Simulation summary

When Lu2NiIrO6 in P21/c is calculated with r2SCAN+U, the net magnetization is 0.1 μB/atom.
When SnTaSe2 in P63/mmc is calculated with r²SCAN, the net magnetization is 0.0 μB/atom.